Calculated properties

* CdMgO4Zn2 (Amm2, No. 38), uniaxial [010] strain of -0.8%: PBEsol hole effective mass (harmonic mean over directions) 0.492 m₀, strain energy per atom 0.282 meV atom⁻¹, uniaxial normal stress (compression negative) -0.725 GPa